Task: estimate the DFT-r2SCAN result for Al1 In1 Ir1 O6 in #163.
Answer: ΔHf -1.73 eV atom⁻¹